{"compound": "Ag2Zn", "space_group": "I4/mmm", "system": "(001) surface, ending in Ag over Zn", "method": "r²SCAN", "specific surface energy [J m⁻²]": 0.98}
{"compound": "hexagonal TaS2 (tantalum(IV) sulfide)", "space_group": "#194", "system": "layer: kind 2 of 2", "method": "r2SCAN+rVV10", "calculated energy band gap of an isolated layer [eV]": 0.22, "calculated minimum direct band gap of the monolayer [eV]": 0.28, "calculated E_g (monolayer, with SOC) [eV]": 0.08}